DFT results

DFT (PBEsol) run on MgSiO3 (space group R3c) finished: formation enthalpy = -2.72 eV per atom [expt.: MgSiO3 (I): formation enthalpy = -1548.9 kJ/mol (298.15 K, HF solution calorimetry)]
DFT (PBEsol) run on hexagonal Li3P (space group P6_3/mmc) finished: formation enthalpy = -0.71 eV per atom